Simulation summary

formula & symmetry & case & method & remark & result \\
\hline
intermetallic V$_{4}$Cr$_{4}$Mo & #8 & - & DFT-r2SCAN & - & mean distance from Mo to its 8 nearest neighbours 2.554 Å; mean distance from Cr to its 8 nearest neighbours 2.518 Å \\
RbMgSbBr6 & P312 & (11-20) surface, 10.6 Å film & DFT-HSE06 & - & electron affinity 3.52 eV \\
intermetallic NbMo$_{5}$ & #12 & (010) surface, slab thickness = 4.5 Å & DFT-PBEsol & - & density of states within about 0.2 eV of the Fermi level 1.191 states/eV per atom \\
GaIn$_{3}$S$_{4}$Te$_{2}$ & #8 & substitutional N impurity at the S site (N$_{S}$) (site 4 of 4), substitution level 1/12 & EV93 & - & density of states within about 0.4 eV of the Fermi level 0.149 states/eV per atom \\
NaFeO2 & Pc & Mn substituting for Fe, 1 in 8 & PBEsol+DMFT & - & largest lasting moment of a d shell in the paramagnet 4.656 μB; largest instantaneous moment of a d shell 4.687 μB \\
Mg$_{3}$GaAlN$_{4}$ (magnesium gallium aluminum nitride) & #9 & substitutional Co impurity at the Al site (Co$_{Al}$), substitution level 1/4 & DFT-HSE06 & - & calculated widest gap near the Fermi level 2.221 eV; calculated gap between filled and empty levels 2.221 eV; net spin moment of the cell 4 μB; largest spin moment on one atom 2.772 μB \\
Ag3AuAl4S2Te6 & P1 & - & PET-OMAD-S+D3(BJ) (machine-learned potential) & - & shear modulus (Hill average) 17.79 GPa; Young's modulus (Hill average) 47.54 GPa; highest zone-centre vibration of the computed cell 420.0 cm⁻¹; Poisson's ratio (Hill average) 0.336; longitudinal speed of sound in a polycrystal 3.502 km/s; transverse speed of sound in a polycrystal 1.740 km/s \\
AsP5 & - & Sb substituting for P (site 2 of 5) in a sheet, 1 in 25 & TASK & doubtful & electron affinity 3.80 eV \\
SrCa$_{5}$S$_{6}$ (strontium calcium sulfide) & #12 & - & r2SCAN+D3(BJ)-ATM & - & volume 23.5 Å³ per atom \\
TiSnS2Se2 & Cm & - & DFT-PBEsol & - & density of states within about 0.4 eV of the Fermi level 0.305 states/eV per atom \\
intermetallic Pd$_{3}$In & #59 & (100) surface, slab thickness = 9.2 Å & DFT-r2SCAN & - & work function 4.79 eV \\
MgTe (magnesium telluride) & #160 & substitutional Bi impurity at the Te site (Bi$_{Te}$) (site 1 of 3), substitution level 1/21 & DFT-HSE06 & - & lattice constant a 4.599 Å; lattice constant c 33.38 Å; mean distance from the doped site to its 4 nearest neighbours 2.909 Å; change in volume per atom 0.631 % \\
Ga$_{2}$In$_{2}$P$_{3}$As & #38 & substitutional Si impurity at the In site (Si$_{In}$), substitution level 1/8 & DFT-PBEsol & - & substitution energy 0.82 eV \\
intermetallic TiRh$_{3}$ & #221 & (111) surface, slab thickness = 13.2 Å & CHGNet 0.3.0 (machine-learned potential) & - & surface energy 1.32 J/m² \\
La$_{4}$HfAs$_{5}$ (lanthanum hafnium arsenide) & #79 & substitutional Zn impurity at the As site (Zn$_{As}$) (next to 2 Hf and 4 La), substitution level 1/15 & DFT-PBEsol & - & substitution energy 2.75 eV \\
La$_{2}$AlGe$_{2}$ (lanthanum aluminum germanide) & #127 & neutral H interstitial defect (H$_{i}$), vs. pure elements, 30 atoms/cell & DFT-PBEsol & - & formation energy -0.29 eV \\
intermetallic Ba$_{2}$AuAg$_{3}$Sn$_{4}$ & #115 & neutral Ag vacancy defect (Vac$_{Ag}$) (5-fold site), supercell of 30 atoms & r2SCAN+SOC & - & density of states within about 0.4 eV of the Fermi level 0.474 states/eV per atom \\
As$_{3}$Te$_{4}$ & #12 & - & rVV10 & - & volume 29.3 Å³ per atom \\
intermetallic MgZr$_{3}$ & #166 & - & PET-MAD-S 1.6 (machine-learned potential) & - & volume 23.3 Å³ per atom \\
SrSiVBiO$_{8}$ & #143 & - & DFT-PBEsol & - & volume 13.3 Å³ per atom \\
Y$_{2}$Sc$_{4}$O$_{9}$ (yttrium scandium oxide) & #8 & - & DFT-HSE06 & - & calculated widest gap near the Fermi level 5.313 eV; calculated gap between filled and empty levels 5.313 eV \\
V$_{3}$TaNb$_{2}$C$_{6}$ (vanadium tantalum niobium carbide) & #2 & - & DFT-HSE06 & - & density of states within about 0.4 eV of the Fermi level 0.336 states/eV per atom \\
Zr5Pb3P & P63/mcm & neutral Zr vacancy (8-fold site), 36-atom cell, from the pure elements & DFT-PBEsol & - & formation energy 2.12 eV \\
PtNi$_{2}$Si$_{4}$ (platinum nickel silicide) & #166 & (11$\bar{2}$0) surface, slab thickness = 9.2 Å & DFT-r2SCAN & doubtful & density of states within about 0.2 eV of the Fermi level 0.262 states/eV per atom \\